Calculated properties

Formula, Symmetry, System, Theory, Remark, Result
Ti₅WZn₂(100) surface, "I4/mmm, No. 139", 4.5 Å thick film, DFT (PBEsol), -, work function 4.3 eV
Rb₂AgCuBr₄Cl₂, "I4/mmm, No. 139", "neutral interstitial H atom, pure-element reservoirs, 40-atom supercell", PET-OMat-S (machine-learned potential), -, formation energy 0.0 eV
Ba2Rh5Ge4, Fmmm, "neutral Rh-on-Ge antisite, 33-atom cell", r2SCAN meta-GGA, -, mean outward shift of the defect site's first shell of neighbours 0.006 Å; largest shift of a host atom 0.389 Å
Ba2SrCl6, P-62m, "S substituting for Cl (12-fold site), 5.56% S", BLYP+D3, -, net spin moment of the cell 1 μB; largest spin moment on one atom 0.747 μB
ZnBi₂O₆, "P3̄1m, No. 162", -, MACE-MPA-0 (machine-learned potential), -, lowest optical phonon at the zone centre (negative if imaginary) 44.93 cm⁻¹
Sb2Te3, -, "Pb substituting for Sb in a sheet, 12.5% Pb", HSE06 hybrid DFT, doubtful, work function 5.2 eV
Ni₈ZnSi₂(001) surface, "Immm, No. 71", 10.6 Å thick film, DFT (PBEsol), -, density of states within about 0.2 eV of the Fermi level 1.058 states/eV per atom
CaCu₂P₂, "I4/mmm, No. 139", "Cl incorporated on the P sublattice, substituted fraction x = 1/18", r2SCAN meta-GGA, -, density of states within about 0.4 eV of the Fermi level 0.262 states/eV per atom
Sc₄Ag₂HgAl, "C2/m, No. 12", -, OFR2, -, density of states within about 0.4 eV of the Fermi level 0.811 states/eV per atom
LaSc₅Zn₄, "P4/mmm, No. 123", -, DFT (PBEsol), -, computed band gap 0.0 eV
Ru₂IrCo, "P6̄m2, No. 187", -, HSEsol, -, density of states within about 0.2 eV of the Fermi level 0.622 states/eV per atom; spin polarisation near the Fermi level 0.61 %; largest spin moment on one atom 2.203 μB
Ag₂HgSnS₂Se₂, "Fmm2, No. 42", -, DFT-LDA, -, bulk modulus 63 GPa
Ga₂SeSTe, "Cc, No. 9", -, SG4, -, static dielectric constant 10
Sc₃PtGa₂Al₃, "P6̄2m, No. 189", "neutral Sc on the Ga site, cell size N_atoms = 27", rMS-RPBEl, "doubtful: the average over energy may be far from the value at the Fermi level itself, and can even change the other way", density of states within about 0.4 eV of the Fermi level 0.461 states/eV per atom
Ti₂AgCu₃(112̄0) surface, "P3m1, No. 156", 6.7 Å thick film, r2SCAN meta-GGA, -, density of states within about 0.2 eV of the Fermi level 0.815 states/eV per atom
Ba₃Ru₂O₇, "I4/mmm, No. 139", "neutral Ru vacancy defect, cell size N_atoms = 24", HSE06 hybrid DFT, -, density of states within about 0.4 eV of the Fermi level 0.133 states/eV per atom; spin polarisation near the Fermi level 50.15 %; net spin moment of the cell 6.67 μB; largest spin moment on one atom 1.543 μB
Ta₂CrFe₂Ru, "C2/m, No. 12", -, r2SCAN meta-GGA, -, magnetic moment 1.0 μB/atom
LiInSi₂O₆ pyroxene(001) surface, -, 10.1 Å thick film, mBEEF, -, computed smallest direct gap 2.232 eV
AgCuSnTe₃, "P2₁/m, No. 11", -, r2SCAN meta-GGA, -, lattice constant a 8.382 Å; lattice constant b 4.315 Å; lattice constant c 8.863 Å
L12 Fe₃Ga, -, "W incorporated on the Fe sublattice, substituted fraction x = 1/24", r2SCAN meta-GGA, -, density of states within about 0.4 eV of the Fermi level 0.485 states/eV per atom; spin polarisation near the Fermi level -17.69 %; net spin moment of the cell 54.75 μB; largest spin moment on one atom 2.661 μB
Ba₃MgAg₂(110) surface, "P4/mmm, No. 123", 11.4 Å thick film, DFT (PBEsol), -, work function 2.4 eV
Zn₃Al₂Se₆, "R3, No. 146", -, MACE-MPA-0 (machine-learned potential), -, elastic constant C44 22.41 GPa; Poisson's ratio (Hill average) 0.276
ordered Ga₀.₄Al₀.₆P₀.₈As₀.₂, "Imm2, No. 44", "neutral Al vacancy defect (site 1 of 3), pure-element reservoirs, 30-atom supercell", PBEsol+D3(BJ), doubtful: it includes the strain energy of another functional's geometry, formation energy 4.5 eV
cubic nickelous oxide, -, "Br incorporated on the O sublattice, substituted fraction x = 1/16", r2SCAN meta-GGA, not the ground state, lattice constant a 4.263 Å; mean distance from the doped site to its 6 nearest neighbours 2.317 Å; change in volume per atom 5.441 %
PtCuAl₃(112̄0) surface, "P3m1, No. 156", 4.2 Å thick film, r2SCAN meta-GGA, -, density of states within about 0.2 eV of the Fermi level 0.348 states/eV per atom
La₂Cu₃Ga₄Al, "P4̄m2, No. 115", -, r2SCAN+SOC, -, density of states within about 0.4 eV of the Fermi level 0.424 states/eV per atom
Hf4FeSi, P4/mcc, -, mBEEF, -, density of states within about 0.4 eV of the Fermi level 0.966 states/eV per atom
BaMgAuSiGe, C2221, -, MS2, -, density of states within about 0.4 eV of the Fermi level 0.283 states/eV per atom
CrAl12, Im-3, "(001) surface, 3.7 Å film", DFT (PBEsol), -, computed band gap 0.0 eV
FrTl₂Cl₃(100) surface, "I4/mmm, No. 139", 7.0 Å thick film, N12-SX, doubtful: it includes the strain energy of another functional's geometry, surface energy 0.2 J/m2
Nb₅Ga₂Sb, "I4/mcm, No. 140", "neutral Nb self-interstitial, pure-element reservoirs, 32-atom supercell", HSE06 hybrid DFT, doubtful: it includes the strain energy of another functional's geometry, formation energy 5.0 eV
Y₂PtSi₃, "P6/mmm, No. 191", "Ge incorporated on the Si sublattice, substituted fraction x = 1/12", DFT (PBEsol), -, substitution energy 0.3 eV